First-principles data

* LaZn₂GaAl, (100) surface slab, about 10 Å thick ({100} on the underlying tetragonal axes): BEEF-vdW calculated band-gap energy 0.00 eV
* BaLaSb in I4/mmm, point defect Bi_Sb, 1 in 10: HSE06 hybrid DFT substitutional energy 0.36 eV